When diffusion of V_Ta along the (0001) twin interface in TaN (WC type) is calculated with DFT-r2SCAN (remark: not checked against measurements), the ΔE_seg (reference: same defect in bulk TaN, negative = segregation favored) is -1.00 eV.